First-principles data

- Ga2Ni9Mo (P4/mmm, no. 123): vdW-DF3-opt2 electronic DOS in a window of about ±0.4 eV centered on the Fermi energy 0.725 states/eV per atom
- D03 Cu$_{3}$Al, Bi-for-Al substitution, 25% Bi: PBEsol+D3(BJ) (remark: doubtful) electronic DOS in a window of about ±0.4 eV centered on the Fermi energy 0.298 states/eV per atom
- Mg15Si (P-6m2, no. 187), N_i^{×} defect, simulation box of 48 atoms: DFT-HSE06 electronic DOS in a window of about ±0.4 eV centered on the Fermi energy 0.340 states/eV per atom
- Co4IrTa (F-43m, no. 216), v_Co^{×} defect, simulation box of 24 atoms: DFT-HSE06 (remark: doubtful: the run may have ended in a false, metastable or unconverged electronic or spin state) electronic DOS in a window of about ±0.4 eV centered on the Fermi energy 0.314 states/eV per atom, spin polarisation in the vicinity of the Fermi level -43.03 %, net spin magnetisation per cell 30.61 μB